Calculated properties

triclinic Mg2MnSbO6 in P1, triclinic by Boltzmann equation in r²SCAN+U (remark: without scattering by spins) -> lattice thermal conductivity anisotropy κ_max/κ_min at 300 K (r2SCAN+U, BTE) 1.39, lowest directional κ_L at 300 K (r2SCAN+U, phonon BTE) 9.29 W/mK, average lattice thermal conductivity at 300 K (r2SCAN+U) 11.54 W/mK